{"formula": "the product complex of the gas-phase ligand exchange RhCl3 + Ga(CH3)3 → Rh(CH3)Cl2 + Ga(CH3)2Cl", "case": "singlet", "xc": "ωB97X-D3(BJ)", "Ga-Cl distance (bond that the reaction forms) [Å]": 2.18, "Ga-Cl Mayer bond order (bond that the reaction forms)": 0.90}
{"formula": "vapor-phase conversion of GaF3 and SiCl4 into GaClF2 and SiCl3F by exchange of ligands", "xc": "ωB97X-D3(BJ)", "Ga-Cl distance (new bond in the first product) [Å]": 2.09, "Ga-Cl Mayer bond order (new bond in the first product)": 1.22, "Hirshfeld charge on the Ga in the first product [e]": 0.72, "Si-F distance (new bond in the second product) [Å]": 1.58, "Si-F Mayer bond order (new bond in the second product)": 1.18, "Hirshfeld charge on the Si in the second product [e]": 0.42}